Calculated properties

Formula  Case  Theory  Remark  Result
one oxygen atom introduced into the amorphous Ru50Ta50 structure  single-cell value without ZPE, topmost saddle of the optimal percolation path, neighbors Ta (2.00 Å), Ta (2.00 Å), Ta (2.02 Å)  RPBE on rescaled r2SCAN geometries  not checked against measurements; for H in metallic glasses such barriers are mostly above the measured ones; a learned potential made the glass  overall activation barrier per atom for permeation from triplet O2 in the gas phase -1.39 eV; activation energy for diffusion 1.34 eV
Zn(C2H5)2* → Zn(C2H5)* + C2H5* on Mo(110) precovered with 10.7 F atoms/nm²  slab area 1.12 × 10⁻¹⁴ cm² per cell  harmonic transition-state theory on rev-vdW-DF2  this method missed its lab check on clean surfaces' barriers; the layer rearranges into a higher form than its reference, and a lower one may exist; an adsorbed state may be short-lived; the layer has a lower arrangement that the search missed; no saddle, as the path falls straight to the products; may be too fast, as any rise to the separated fragments isn't counted  lg(k_fwd/s⁻¹) at 200 °C 10.8; lg(k_fwd/s⁻¹) at 300 °C 11.1; lg(k_fwd/s⁻¹) at 400 °C 11.3